Computed values

We ran r2SCAN meta-GGA on Y2InGe2 in Cmmm and found that its mean E_vac for a set of vacancies is 0.79 eV.

When ZnAl2 in P-3m1, #164 is calculated with r2SCAN meta-GGA, the mean E_vac for a set of vacancies is 0.57 eV.